{"compound": "InAl4As4Sb", "space_group": "Imm2", "system": "Si substituting for Al (site 2 of 4), 1 in 12", "method": "PBEsol", "remark": "doubtful: it includes the strain energy of another functional's geometry", "substitutional energy [eV]": 1.6}
{"compound": "S5 Se1 W3", "system": "isolated sheet", "method": "LDA", "remark": "doubtful", "E_vac − E_VBM [eV]": 5.7}
{"compound": "B1 C1 Mg1", "space_group": "P-6m2, no. 187", "system": "(11-20) facet, 4.3 Å film", "method": "PBEsol", "workfunction [eV]": 3.5}
{"compound": "TaWGe2Si2", "space_group": "Amm2", "system": "(010) surface, 9.3 Å film", "method": "PBEsol", "E_surf [J m-2]": 2.2}